formula & space group & method & net magnetic moment [μB per atom] \\
\hline
monoclinic Cd8GeSi8Sb15 & C2 & HSEsol & 0.00 \\
hexagonal MnN & P63/mmc & DFT (r2SCAN) & 0.00 \\
SrAg4Al6 & P-6m2 & DFT (r2SCAN) & 0.00 \\
orthorhombic ordered Hf1.5Zr2.5N & Ibam & DFT (r2SCAN) & 0.00 \\